DFT results

Formula & Space group & System & Functional & Remark & Result \\
\hline
amorphous In-Ga-Zn oxide (In:Ga:Zn = 10:1:1) & - & In atom (with a share of the trapped electrons; neighbours O at 2.06, 2.21, 2.22, 2.24 and 2.29 Å; nearest metal In at 3.03 Å; 2.75 Å from the defect) at interstitial H (charge -1; as a hydroxyl; nearest metals Zn at 2.5 Å, In at 2.6 Å, In at 2.8 Å, In at 2.9 Å and In at 3.3 Å) & DFT-r2SCAN & such values missed their lab check, which had only other elements; a learned potential made the glass; it may ionize in a larger cell; metals trap two of the electrons, and in HSE06 such forms are almost never as stable as charge +1 & quadrupole coupling C_Q of ¹¹⁵In 178 MHz; field-gradient asymmetry η 0.88 \\
gallium vacancy in the vicinity of the interface between a pseudomorphic Al$_{0.5}$Ga$_{0.5}$N layer and GaN(0001) & - & 6.2 Å into the GaN from interface 1 (Ga-face (0001) GaN against Al$_{0.5}$Ga$_{0.5}$N), site bonded to 4 N & TASK & one site in one model; shallow levels aren't counted; the defect moves or rebonds away from this site & stable charge with the Fermi level at the VBM of GaN 3 e; stable charge with the Fermi level at the CBM of GaN -3 e \\
interstitial H near the SiO$_2$/Ge(001) interface & - & 2.4 Å into the amorphous SiO2 from interface 2, bonded to 1 O at charge +1, bonded to 1 H at charge -1, Fermi level at the VBM of Ge, against H2 molecules & DFT-HSE06 & one site in one model; its depth differs with its charge; not checked against measurements & formation energy (charge +1) -0.13 eV \\
the gas-phase dissociation CoH(cod)⁺ (rearranged) → Co(cod) + H⁺ & - & cod: 1,5-cyclooctadiene & ωB97M-V//ωB97X-D3(BJ) & not checked against measurements; a ground state's spin is unsure; spin-contaminated & dissociation energy at 0 K 9.92 eV \\
intermediate in the aqueous cleavage of the Si-H bond of SiH(GeH3)2-H (a cluster model of SiGe) by HF2⁻ with NH4⁺ & - & 3 further explicit waters, etchant at 1 mol/L, its parts already together, associative path; at this point: adduct & ωB97M-V/SMD//B3LYP-D4 & - & Si-H Wiberg bond order (bond to the leaving group) 0.90; intrinsic atomic orbital charge on the central Si 0.61 e; intrinsic atomic orbital charge on the leaving H -0.18 e; Si-F Wiberg bond order (new bond) 0.31 \\
Ge(110) with a single hydrogen atom chemisorbed on each first-layer germanium atom & - & etch step (*Ge)(*GeH)GeCl2 + HCl(g) → (*Ge)GeCl3 + *GeH2 (HCl breaking the Ge-Ge chain bond; once the site has reacted with 1 HCl), 1.36 nm² slab model & rev-vdW-DF2//r2SCAN+rVV10 & r2SCAN+rVV10 missed its lab check on barriers; a higher saddle may lie on the way; other bonds change too; the saddle covers only a later part of the step & activation barrier (from the adsorbed state) 1.09 eV; transition-state energy (relative to the separated reactants) 0.79 eV \\
amorphous In-Ga oxide (In:Ga = 1:1) & - & O atom (bonded to 3 In; 3.07 Å from the defect) at an O vacancy with one H 3.3 Å away (charge -1; as H on metal; the missing O was bonded to 1 In and 2 Ga; the metals nearest to the vacant site are In at 1.5 Å, Ga at 1.7 Å, Ga at 2.7 Å, Ga at 3.5 Å and In at 3.7 Å) & DFT-r2SCAN & such values missed their lab check; a learned potential made the glass; metals trap two of the electrons, and in HSE06 such forms are almost never as stable as charge +1 & quadrupole coupling C_Q of ¹⁷O 5.17 MHz; field-gradient asymmetry η 0.70 \\
Si2N2O & Cmc21 & F on O's site next to P on Si's site, charge -1, spin 1/2, about C1 symmetry, nucleus: F with 1 Si at 1.59 Å, part of the defect, 3.33 Å from the atom with the most spin & PBEsol on HSE06 geometries & this charge is never the stable one; in a test radical the isotropic part was over 25% off the all-electron value & isotropic ¹⁹F hyperfine coupling a -0.15 MHz; axial ¹⁹F hyperfine coupling b (A∥ = a + 2b) 1.02 MHz \\
CoCp(CO)2 adsorbed on α-cristobalite SiO2(101) with 4.9 Si-CH3 per nm² & - & molecular adsorbate, areal density 0.61 nm⁻² & ωB97M-V//r2SCAN+rVV10 & not checked against measurements & adsorption energy (negative if bound) -0.55 eV \\
initially bare amorphous InGaZnO$_4$ surface at an adsorbed HBr coverage of 6.0 nm⁻² & - & removal of one surface atom as InBr3(g), A = 1.16 nm² per surface cell & HSE06//r2SCAN+rVV10 & not checked against measurements; a rebuilt layer, which a real surface needn't reach; an upper bound; one patch of a glass that a learned potential made & removal energy (at the easiest site found, with any ligands taken from the surface) 3.43 eV \\
the gas-phase dissociative ionization e⁻ + MgCp(SiMe3) → MgCp⁺ + SiMe3 + 2 e⁻ & - & - & B2GP-PLYP-D3(BJ)//ωB97X-D3(BJ) & not checked against measurements & thermochemical threshold energy at 0 K 9.02 eV \\
amorphous oxide with a metal composition of In:Ga:Zn = 2:1:1 & - & O atom (bonded to 2 In, 1 Ga and 1 Zn; 2.70 Å from the defect) at an O vacancy (charge +2; the missing O was bonded to 2 Ga and 1 Zn; nearest metals Ga at 1.8 Å, Zn at 1.9 Å, Ga at 2.7 Å, Ga at 2.7 Å and Ga at 3.4 Å) & LAK on r2SCAN geometries & such values missed their lab check; a learned potential made the glass & quadrupole coupling C_Q of ¹⁷O 2.92 MHz \\
clean Rh(111) surface & - & surface Rh atom (bonded to 9 Rh, and to Cl and Mo of the adsorbate; 0.2 Å above the adsorbate-free surface's top heavy atom; one of 2 alike) beside intact adsorbed MoCl5, adsorbed at an areal density of 1.01/nm² & RPBE ΔSCF on r2SCAN+rVV10 geometries & its lab check passed, but had no case like this; includes a rearrangement of the slab & core-level Rh 3d5/2 binding energy (from the Fermi level, calibrated to one measured line) 307.05 eV; core-level Rh 3d5/2 binding-energy shift (relative to the substrate's own line) -0.17 eV \\
clean Si$_{0.5}$Ge$_{0.5}$(100)-p(2×2) with buckled dimers & - & Cl atom (bonded to Si; Cl-Si 2.11 Å; one of 4 alike) of intact adsorbed Si2Cl6, adsorbed at an areal density of 0.82/nm² & HSE06 ΔSCF on r2SCAN+rVV10 geometries & not checked against measurements; one random arrangement of the alloy; at best metastable, as a reacted form is lower & core-level Cl 2p3/2 binding-energy shift (relative to Cl bonded to Si in gaseous Si2Cl6) -2.49 eV \\
5-layer WS$_2$ film, AbA–CaC–BcB–AbA–BaB stacked from the bottom & - & anion positions in capital letters, lowest atomic plane first & rev-vdW-DF2 & not checked against measurements; this method probably binds layers somewhat too strongly & interlayer binding energy (per interface) 22.63 meV/Å² \\
non-crystalline In-Zn oxide of metal composition In:Zn = 1:3 & - & Zn atom (neighbours O at 1.91, 1.98 and 2.06 Å; H at 1.65 Å; nearest metal Zn at 2.69 Å; 1.65 Å from the defect) at an O vacancy holding one H (charge +1; as H on metal; the missing O was bonded to 1 In and 3 Zn; nearest metals Zn at 2.0 Å, Zn at 2.1 Å, In at 2.4 Å, Zn at 2.8 Å and Zn at 3.4 Å) & LAK on r2SCAN geometries & such values missed their lab check; a learned potential made the glass & quadrupole coupling C_Q of ⁶⁷Zn 14.6 MHz; field-gradient asymmetry η 0.55 \\